Calculated properties

formula  case  theory  remark  result
gaseous Ti(NHtBu)(OMe)2  name: (tert-butylamido)dimethoxotitanium  ωB97M-V//ωB97X-D3(BJ)  not checked against measurements  adiabatic ionization energy 6.36 eV
gaseous Cr(CO)4(PH3)  name: tetracarbonyl(phosphine)chromium  B2GP-PLYP-D3(BJ)//ωB97X-D3(BJ)  not checked against measurements; the double hybrid and the other functionals disagree; a ground state's spin is unsure; spin-contaminated; this method's vertical and adiabatic electronic energies are in an impossible order, so at least one is poor  adiabatic ionization energy 8.63 eV
gaseous Y(tBu)2  name: bis(tert-butyl)yttrium  ωB97M-V//ωB97X-D3(BJ)  not checked against measurements  adiabatic ionization energy (rearranged cation) 4.83 eV